Computed values

Within transition-state theory on rev-vdW-DF2//r2SCAN+rVV10 (no better than guessing on published processes), the initial uptake of Mo(C6H6)2 with no inhibitor on amorphous WO3 with 4.1 OH per nm² (a model of tungsten's native oxide) versus amorphous SiO2 with 4.1 OH per nm² (precursor at 10 Pa) (remark: this method missed its lab check on sticking probabilities; first steps on ideal surfaces, not a film's selectivity; one patch of a glass that a learned potential made; the limits are for a further step that takes 1 s or no time; the slab has a lower form; this approach missed its lab check on selectivity; uptake on SiO2 may be too low; uptake on oxidised W is rough) is found to have a lower limit of log10(uptake rate on oxidized W / uptake rate on SiO₂) at 150 °C of 0.8, a lower limit of log10(uptake rate on oxidized W / uptake rate on SiO₂) at 250 °C of 0.7, a lower limit of log10(uptake rate on oxidized W / uptake rate on SiO₂) at 350 °C of 0.6, an upper limit of log10 of the uptake rate on oxidised W over that on SiO₂ at 150 °C of 7.9, an upper limit of log10 of the uptake rate on oxidised W over that on SiO₂ at 250 °C of 6.1 and an upper limit of log10 of the uptake rate on oxidised W over that on SiO₂ at 350 °C of 7.3.